rhombohedral PbSiC2 in R3m; PBE; orientationally averaged effective hole mass (harmonic average): 0.240 m0